First-principles data

r²SCAN, harmonic gives rock salt ScSe (space group #225) a lowest optical phonon at Γ (negative if imaginary) by r2SCAN of 237 cm⁻¹, a highest phonon at Γ without the LO shift by r2SCAN of 237 cm⁻¹, a lowest phonon among the waves that double the cell (negative if imaginary) by r2SCAN of 35 cm⁻¹, a most imaginary phonon (negative, or 0 if there is none) by r2SCAN of 0 cm⁻¹, a top of the phonon spectrum by r2SCAN of 239 cm⁻¹ and a mean phonon frequency by r2SCAN of 154 cm⁻¹.

r²SCAN, harmonic gives NiLuSi3 (space group #65) (element: Ni) a lowest optical phonon at Γ (negative if imaginary) by r2SCAN of 81 cm⁻¹, a highest phonon at Γ without the LO shift by r2SCAN of 483 cm⁻¹, a lowest phonon among the waves that double the cell (negative if imaginary) by r2SCAN of 53 cm⁻¹, a most imaginary phonon (negative, or 0 if there is none) by r2SCAN of 0 cm⁻¹, a top of the phonon spectrum by r2SCAN of 484 cm⁻¹ and a mean phonon frequency by r2SCAN of 249 cm⁻¹.

r²SCAN+D4, harmonic predicts that TeCl2F2 (space group P-421m) (element: Cl) has a lowest optical phonon at Γ (negative if imaginary) by r2SCAN of 20 cm⁻¹, a highest phonon at Γ without the LO shift by r2SCAN of 501 cm⁻¹, a lowest phonon among the waves that double the cell (negative if imaginary) by r2SCAN of 25 cm⁻¹, a most imaginary phonon (negative, or 0 if there is none) by r2SCAN of 0 cm⁻¹, a top of the phonon spectrum by r2SCAN of 502 cm⁻¹ and a mean phonon frequency by r2SCAN of 193 cm⁻¹.

r²SCAN, harmonic predicts that AlRhB2O6 (space group #148) (element: Al) has a lowest optical phonon at Γ (negative if imaginary) by r2SCAN of 308 cm⁻¹, a highest phonon at Γ without the LO shift by r2SCAN of 1285 cm⁻¹, a lowest phonon among the waves that double the cell (negative if imaginary) by r2SCAN of 155 cm⁻¹, a most imaginary phonon (negative, or 0 if there is none) by r2SCAN of 0 cm⁻¹, a top of the phonon spectrum by r2SCAN of 1402 cm⁻¹ and a mean phonon frequency by r2SCAN of 596 cm⁻¹.